PET-OMAD-S (machine-learned potential) predicts that Na3PSe4 (sodium tetraselenophosphate) in P-42_1c has an elastic modulus C44 of 8.87 GPa and a highest phonon frequency at q = 0 for the cell used in the calculation of 427.2 1/cm.